Computed values

* HfZrGeSiO8 (I-4): LAK (remark: doubtful: it includes the strain energy of another functional's geometry) excess enthalpy over a mechanical mixture of I-4 Hf2GeSiO8 and I-4 Zr2GeSiO8 1.079 meV per atom
* In3AsP2 (Cc): GFN1-xTB (tight binding) G_Hill 21.36 GPa, VRH-averaged elastic modulus E 57.53 GPa, highest Γ-point phonon frequency of the simulation cell 341.7 cm⁻¹, Poisson's ratio (Hill) 0.347, Vickers hardness HV from an empirical formula 3.225 GPa, polycrystalline longitudinal elastic wave velocity vl 4.295 km s⁻¹